Computed values

When Zr/Ag(111) (single adatom) is calculated with GGA-PBEsol (remark: the same calculation in r2SCAN+rVV10 missed its lab check on barriers), the adatom migration barrier for hopping in the most favorable direction is 0.014 eV.
We ran RPBE-D3//r2SCAN+rVV10 on SiMe4 adsorbed on fluorinated bixbyite In2O3(111), with 3.4 bridging F per nm² (coverage 0.56 per nm², reacted: split into SiC3H9 (on O) and CH3 (on O), 1 Si-C bond opened) (remark: not checked against measurements; electrons probably enter the slab's conduction band, so it's sensitive to the cell and method; other products may be lower) and found that its energy of reactive adsorption from the gas phase, negative for exothermic adsorption is -0.39 eV.
When Ca on Ga's site next to a vacancy of O in beta-Ga2O3 (C2/m) (charge +3, spin 1, on the Ga site with 4 O at a mean 1.84 Å and the O site with 3 Ga at a mean 1.91 Å, about C1 symmetry, nucleus: Ga with 6 O at 1.92 to 2.07 Å, 2.07 Å from the atom with the most spin, mean of 2 alike) is calculated with r2SCAN on HSE06 geometries (remark: the sign means little, as η is near 1), the ⁶⁹Ga quadrupolar coupling constant CQ is -12.8 MHz.
We ran PBEsol ΔSCF on HSE06 geometries on an N atom (bonded to 1 H at 1.02 Å, 1 Si at 1.71 Å and 1 Ga at 1.89 Å; 3.9 Å from the defect's centre; 1.2 Å into the amorphous Si3N4 from the interface at the metal face (0001) of Al0.25Ga0.75N) at interstitial H (charge -1; 0.9 Å into the amorphous Si3N4 from the interface at the metal face (0001) of Al0.25Ga0.75N) in a stack of Si3N4/Al0.25Ga0.75N (polar faces) (remark: atoms' shifts narrowly missed their lab check; one small model of the interface; a bond of the stack has broken; includes this model's interface dipole) and found that its N 1s core-level shift (CLS) from the mean binding energy inside the Al0.25Ga0.75N in the absence of the defect is -1.22 eV, its initial-state part of ΔEB(N 1s) w.r.t. the mean EB of interior sites in Al0.25Ga0.75N with the defect absent is -1.87 eV and its N 1s CLS, final-state term (zero at the mean line inside defect-free Al0.25Ga0.75N) is 0.65 eV.
We ran B3LYP-D4/C-PCM on the first intermediate in the aqueous cleavage of the Si-N bond of Si(NHSiH3)(NH2)2-NH2 (a cluster model of silicon nitride) by OH⁻ with N(CH3)4⁺ (3 further explicit waters, etchant at 1 mol/L, its parts already together, associative path; at this point: adduct) and found that its Si(central)–N(leaving) bond length is 1.749 Å, its silicon–oxygen distance in the new bond is 1.848 Å and its ∠(new bond, bond to LG) is 89 deg.
When the reactant complex (RC) for the ligand-exchange reaction TiHI3 + AlH3 → TiH2I2 + AlH2I in the gas phase (singlet state) is calculated with r2SCAN-D4//ωB97X-D3(BJ) (remark: not checked against measurements), the enthalpy at 298 K with respect to the infinitely separated reactants is -152.0 kJ mol⁻¹.
We ran r²SCAN on diffusion of the pair of substitutional Cu and a vacancy on Ti sites along the Σ5 (210)[001] symmetric tilt grain boundary in rock-salt TiN (remark: not checked against measurements) and found that its E_seg relative to the same defect in bulk TiN (negative = bound) is -1.19 eV.
When MoF2(ads) → MoF(ads) + F(ads) on Si-terminated Mo5Si3(110) is calculated with r2SCAN+rVV10//rev-vdW-DF2 (remark: the same calculation in rev-vdW-DF2 missed its lab check; no saddle, as the path falls straight to the products), the energy of the highest point on the proposed path relative to the adsorbed reactant is 0.03 eV.
When an O atom (bonded to 2 In and 1 Zn; to 3 In and 1 Zn without the defect; 3.30 Å from the defect) at an O vacancy (charge +2; the missing O was bonded to 2 In and 1 Zn; nearest metals Zn at 1.7 Å, In at 2.5 Å, In at 2.6 Å, In at 3.4 Å and In at 3.5 Å) in amorphous In-Ga-Zn oxide (In:Ga:Zn = 10:1:1) is calculated with HSE06 on r2SCAN geometries (remark: such values missed their lab check; a learned potential made the glass), the ¹⁷O C_Q is 5.06 MHz.
When the etch step (*Ge)GeBr3 + H2O(g) → *GeH + GeBr3(OH)(g) (H2O breaking the last Ge-Ge back bond) on Ge(111), with one H on each top Ge atom (1.25 nm² cell) is calculated with RPBE//r2SCAN+rVV10 (remark: r2SCAN+rVV10 missed its lab check on barriers; a barrierless path may exist; a lower path may exist), the activation energy from the adsorbed state is 1.85 eV, the saddle-point energy relative to the separated-reactant asymptote is 1.89 eV, the activation energy of the reverse reaction starting from the adsorbed products is 1.52 eV and the overall reaction barrier, taken as the greatest climb from any state to a later one on the energy profile including desorption is 1.89 eV.
When an unsupported Ø 1.36 nm nanowire with [010] axial orientation, made of TiSi (Pnma) (36-atom Ti18Si18 repeat unit) is calculated with r²SCAN (remark: magnetic here, unlike the bulk, perhaps spuriously; functionals differ widely on its moments; another spin state competes), the maximum atomic magnetic moment is 1.26 μB, the lowest site magnetic moment (largest moment taken as positive) is -0.08 μB and the sum of local magnetic moments per 36-atom cell is 4.58 μB.
When substitutional magnesium on the silicon site complexed with substitutional sulfur on the carbon site in 4H-SiC (P63mc) (lowest-energy configuration for each charge state) is calculated with DD-r2SCAN (remark: not checked against measurements), the P_min (q = 0), lowest principal value of the elastic dipole tensor Pij (P > 0 for expansion) is 15.2 eV, the median of the three elastic dipole tensor eigenvalues for the defect with charge 0 (positive when the crystal tends to expand) is 26.5 eV and the largest eigenvalue of the defect force-dipole tensor at charge 0 (positive when the defect expands the lattice) is 26.5 eV.
When SiFCH3 on ZrSi2(021) (axes c < a < b), Si termination is calculated with r2SCAN+rVV10//rev-vdW-DF2 (remark: the same calculation in rev-vdW-DF2 missed its lab check), the formation energy with CH4(g), SiH4(g), HF(g) and H2(g) as reference species is -1.92 eV.
When F on O's site in amorphous InGaZnO4 (cooled at 3 K/ps) (at an O site originally bonded to Zn at 1.97 Å, In at 2.10 Å, In at 2.27 Å, In at 2.45 Å) is calculated with HSE06 (relaxed in HSE06) (remark: a learned potential made the glass; not checked against measurements; one site in one model), the Fermi level, counted upwards from the conduction band minimum, at which the ion takes two electrons and parts into a neutral O vacancy and a distant ion (charge +1) is 0.73 eV.
When a single Br atom on freestanding graphene with one C monovacancy is calculated with r2SCAN+rVV10 (remark: barely checked against measurements), the energy of the deepest site relative to adsorption on the pristine sheet is -1.63 eV.
We ran r2SCAN+rVV10 on the reaction Si-H + H2 → Si-H + H2 of one molecule with one Si-H bond in amorphous hydrogenated silicon-rich nitride (SiN:H) with 13 atomic percent hydrogen (simulation cell Si52N56H16) (typical bond, 1.46 Å, Si bonded to 1 H, 2 N, 1 Si, leaving H bonded to 1 Si) (remark: barely checked against measurements; the glass is a bond-switching model; other bonds change too; probably about 0.2 eV too low, to judge by coupled cluster on molecules) and found that its relative TS energy ΔETS (w.r.t. the gas-phase reactant and guest-free glass) is 2.66 eV and its Ea (from the molecule's lowest state next to the bond) is 2.61 eV.